{"formula": "amorphous Ga-Zn mixed oxide with a molar Ga-to-Zn ratio of 5:1", "case": "O atom (bonded to 2 Ga and 1 Zn; 3.66 Å from the defect) at an O vacancy holding one H (charge -1; as H on metal; the missing O was bonded to 2 Ga and 1 Zn; nearest metals Ga at 1.4 Å, Ga at 1.8 Å, Zn at 2.8 Å, Ga at 3.2 Å and Ga at 3.3 Å)", "xc": "r2SCAN", "remark": "not checked against measurements; a learned potential made the glass; metals trap two of the electrons; without the cell's charged background, about 0.2 eV higher per unit of positive charge; with the core hole its sign may differ", "initial-state contribution to the O 1s binding energy shift from the average over O atoms in the defect-free film [eV]": -0.39, "initial-state O 1s core-level binding energy shift relative to the same atom in the defect-free structure [eV]": -0.38}